Calculated properties

ZrFe2Ge2 [I4/mmm] was studied in r2SCAN (remark: the magnetic order is undecided), where its net moment equals 0.0 μB/atom.
MnCu2Be [P4/mmm] was studied in r2SCAN, where its net moment equals 0.0 μB/atom.
Within r2SCAN, ReMn₃Os₂ [P4/mmm] is found to have a net moment of 1.4 μB/atom.
wolframite-type ScTaO₄ [P2/c] was studied in r2SCAN, where its net moment equals 0.0 μB/atom.
CsSrH₃ [Pm-3m] was studied in r2SCAN, where its net moment equals 0.0 μB/atom.
Sr₇Ni₅Ga₂O₂₀ [C2] was studied in r2SCAN, where its net moment equals 0.0 μB/atom.
Within r2SCAN+rVV10, Sr₂RuSi [P4/nmm] is found to have a net moment of 0.0 μB/atom.
Within PBE, URuAl [P-62m] is found to have a net moment of 0.6 μB/atom.
Y₂Ti₅N₈ [P-1] was studied in r2SCAN, where its net moment equals 0.0 μB/atom.
Within r2SCAN, Rh₃Se₈ [R-3] is found to have a net moment of 0.0 μB/atom.
LaIr₂Al₂ [P4/nmm] was studied in r2SCAN, where its net moment equals 0.0 μB/atom.
Within r2SCAN+rVV10, Na₂PbCl₆ [P-31m] is found to have a net moment of 0.0 μB/atom.
Within r2SCAN, GdRhSi₃ [I4mm] is found to have a net moment of 0.0 μB/atom.
BaPtAl [P4/nmm] was studied in r2SCAN+rVV10, where its net moment equals 0.0 μB/atom.
Ru₂AuAl₃ [P-3m1] was studied in r2SCAN, where its net moment equals 0.0 μB/atom.
Within r2SCAN, BaCaSiS₄ [Pnma] is found to have a net moment of 0.0 μB/atom.
Within r2SCAN, GdCrGe3 [P63/mmc] is found to have a net moment of 0.0 μB/atom.
Na₃Ca₂TaO₆ [Fddd] was studied in r2SCAN+rVV10, where its net moment equals 0.0 μB/atom.
Within r2SCAN, Ba2BiNbO6 [Fm-3m] is found to have a net moment of 0.0 μB/atom.
Within r2SCAN, Rh₁₄Cu₆Sn₉ [C2/m] is found to have a net moment of 0.0 μB/atom.
InTiO2(AsO4) [P-1] was studied in r2SCAN, where its net moment equals 0.0 μB/atom.
Cs₃TlV₂O₆F₂ [P-3m1] was studied in r2SCAN, where its net moment equals 0.0 μB/atom.
Within r2SCAN+rVV10, KAgCa₂Br₆ [Cmc2₁] is found to have a net moment of 0.0 μB/atom.
AgPbOBr [P4/nmm] was studied in HSE06+D3, where its net moment equals 0.0 μB/atom.
Y₃InZrN₄ [P4/nmm] was studied in r2SCAN, where its net moment equals 0.0 μB/atom.
Within r2SCAN, ordered Cs₀.₅K₀.₅TlCl₂ [I4mm] is found to have a net moment of 0.0 μB/atom.
YOBr [P4/nmm] was studied in rev-vdW-DF2, where its net moment equals 0.0 μB/atom.
Within r2SCAN+D4, BN [Fmm2] is found to have a net moment of 0.0 μB/atom.
K₂Ca₂Si₂O₇ [P-31m] was studied in r2SCAN, where its net moment equals 0.0 μB/atom.
CdI [P-3m1] was studied in r2SCAN+rVV10, where its net moment equals 0.0 μB/atom.
Within r2SCAN+rVV10, BaUO₄ [P-1] is found to have a net moment of 0.0 μB/atom.
Within r2SCAN, RaPd₂P₂ [P4/nmm] is found to have a net moment of 0.0 μB/atom.